compound	functional	remark	log10(kd/s⁻¹) for desorption at 200 °C	log10(kd/s⁻¹) for desorption at 300 °C	log10(kd/s⁻¹) for desorption at 400 °C
C6H6 adsorbed on Ru(10-11)	detailed balance with unit sticking on r2SCAN+rVV10//rev-vdW-DF2	the same calculation in rev-vdW-DF2 missed its lab check on binding energies	-15.8	-10.0	-6.0
MoO2I2 adsorbate on the Si termination of hexagonal MoSi2(10-11)	detailed balance with unit sticking on r2SCAN+rVV10//rev-vdW-DF2	the same calculation in rev-vdW-DF2 missed its lab check on binding energies	-23.8	-16.5	-11.3